Computed values

Formula & System & Method & Remark & Equilibrium trap charge state with the Fermi level at E$_{v}$ of Si$_{0.75}$Ge$_{0.25}$ [e] & q (E$_{F}$ at Si$_{0.75}$Ge$_{0.25}$ CBM) [e] \\
\hline
F at an O vacancy near the interface of SiO$_{2}$ with Si-strained Si$_{0.75}$Ge$_{0.25}$(001) & 0.4 Å deep in a-SiO$_{2}$, measured from interface 1 & r2SCAN & one site in one model; shallow levels aren't counted; its depth differs with its charge & 1 & 0.00 \\